Computed values

interstitial oxygen in amorphous indium gallium zinc oxide (In:Ga:Zn = 1:4:1), site with a peroxide configuration at q = 0, one O bonded to two In (2.19, 2.19 Å), the other to Ga (1.87 Å) and In (2.27 Å)
functional: DFT-HSE06
remark: a learned potential made the glass; not checked against measurements, and a related check on crystals missed; one site in one model; includes a lasting rearrangement of the glass
transition level ε(0/2-) measured from the VBM: 1.42 eV

interstitial Sr impurity in hydrogenated silicon nitride dielectric (amorphous SiN:H, [H] = 20 at.%), averaged over cells with only the lowest-energy site of each counted
functional: r²SCAN+rVV10 on r²SCAN geometries
remark: not checked against measurements; the glass is a bond-switching model; the guest binds to a flaw of the glass in some cells; a charge between them is left out, as it didn't stay on the guest
transition level ε(2+/0) measured from the VBM: 1.69 eV